DFT results

When the neutral point defect N_i in CaNi8 (space group I4/mmm) (calculated in a cell of 27 atoms) is calculated with vdW-DF2, the average DOS within approximately ±0.4 eV of the Fermi level is 1.551 states/eV per atom, the DOS spin polarization near EF is -32.15 %, the total spin magnetic moment of the cell is 7.172 Bohr magnetons and the largest atomic spin magnetic moment is 0.438 Bohr magnetons.

When MgBe2Zn2S5(11-20) surface (space group R3m) (5.5 Å thin film) is calculated with SevenNet-l3i5 (machine-learned potential), the surface energy per unit area is 0.42 J m⁻².